First-principles data

1. BN (space group F-43m), Cl on N's site, charge +2: GGA-PBEsol (remark: from a small supercell, whose images affect the defect strongly) distance from Cl to B (the 4 nearest B) 1.85 Å, stretching force constant between Cl and B (the 4 nearest B) 6.6 eV/Å²